Simulation summary

monoclinic AuInS (P2₁/c) by DFT-r2SCAN → hole effective mass m_h* at 11° from the (100) normal 0.21 mₑ, hole effective mass along the b axis 0.50 mₑ, hole effective mass at 11° from the c axis 2.4 mₑ
MgSnVCl6 (P-31c) by DFT-HSE06 → maximum magnitude of the atomic-sphere moment μ(V) 2.50 μ_B